Calculated properties

compound, system, functional, remark, "length of the F atom's shortest bond, to Ti [Å]", Bader charge of the F atom [e]
F_N substitutional defect in the TiN(001)/m-HfO2(010)/TiN(001) heterostructure with 3.7 O/nm² in excess, "at interface 1 in the electrode's terminating plane, bound to 5 Ti, defect density 9.4×10¹³ per cm²", r2SCAN, one site in one model, 2.25, -0.87